HgMgSe2Te2Zn2 (No. 5) by HSE06 hybrid DFT -> volume 28.4 Å^3/atom